Calculated properties

Q: What does GLLB-SC give for ordered Zr₀.₅Ti₀.₅O₂ (space group No. 11) (remark: doubtful: the cell's symmetry or starting geometry may have kept it from a lower structure)?
A: The hole effective mass (harmonic mean over directions) is 2.601 m0.

Q: What does GGA-PBE give for HfNb₃S₈ (space group No. 12)?
A: The electronic density of states near the Fermi level (within about 0.4 eV) is 0.456 states/eV per atom.